{"formula": "gaseous RuMe4", "case": "name: tetramethylruthenium", "xc": "ωB97X-D3(BJ)", "zero-point energy [eV]": 3.913}
{"formula": "zinc-blende SiGe", "sg": "F-43m, no. 216", "case": "yttrium substitutional on silicon (Y_Si), chemically ordered alloy, most stable configuration at every charge state", "xc": "DD-r2SCAN", "remark": "not checked against measurements", "relaxation volume (charge 0) [Å³]": 17.8, "slope of the formation energy with tensile biaxial strain in the (001) plane (charge 0) [meV/%]": -125, "slope of the formation energy with tensile strain under uniaxial stress along [110] (charge 0, minimum over orientations) [meV/%]": -61, "slope of the formation energy with tensile strain under uniaxial stress along [110] (charge 0, maximum over orientations) [meV/%]": -60}